Simulation summary

Task: estimate the LAK + Boltzmann transport result for the (110) facet of CsCl-type OsAl after random addition of 0.5 ML of native atoms at crystal lattice positions (averaged over 2 configurations, surface cell area 102 Å²) (remark: the same calculation in r2SCAN missed its lab check on pure metals; the bare face reconstructs in this cell).
Answer: non-specularity 1 − p of electron scattering (0 if specular) 0.750, excess resistivity × film thickness per surface, thick-film limit, mean over current directions 8.31 μΩ cm nm, Δρ·d per surface, thick-film limit, I ∥ [001] 4.89 μΩ cm nm and Δρ·d per surface, thick-film limit, I ∥ [1$\bar{1}$0] 11.73 μΩ cm nm

Task: estimate the r²SCAN + Boltzmann transport result for fcc Al(111) with one adsorbed Ti atom per cell (111 Å² surface cell) (remark: this method missed its lab check).
Answer: non-specularity 1 − p of electron scattering (0 if specular) 0.701, (ρ$_{film}$ − ρ$_0$)·t/2 for a thick film with two identical surfaces 6.64 μΩ cm nm, diffuse scattering cross-section per defect, σ$_{diff}$ 24.8 Å² and resistivity-thickness product increment from surface defects, per unit areal density (1 nm⁻²), referenced to the clean surface 2.35 μΩ cm nm

Task: estimate the PBEsol + Boltzmann transport result for Si-terminated fluorite NiSi2(111) with 8.0 O atoms per nm², deposited at random and annealed (mean of 2 samples, cut with its top layer 0.78 Å above the next (Ni) layer, 151 Å² surface cell) (remark: the same calculation in r2SCAN missed its lab check on pure metals).
Answer: non-specularity 1 − p of electron scattering (0 if specular) 0.763 and (ρ$_{film}$ − ρ$_0$)·t/2 for a thick film with two identical surfaces 21.60 μΩ cm nm

Task: estimate the PBEsol with spin–orbit coupling + Boltzmann transport result for body-centred cubic tungsten (100) surface carrying one fluorine adatom per surface cell (surface unit cell of area 161 Å²) (remark: the same calculation in r2SCAN missed its lab check; the bare face reconstructs in this cell).
Answer: non-specularity 1 − p of electron scattering (0 if specular) 0.538, (ρ$_{film}$ − ρ$_0$)·t/2 for a thick film with two identical surfaces 10.87 μΩ cm nm, diffuse scattering cross-section per defect, σ$_{diff}$ 18.5 Å² and resistivity-thickness product increment from surface defects, per unit areal density (1 nm⁻²), referenced to the clean surface 3.74 μΩ cm nm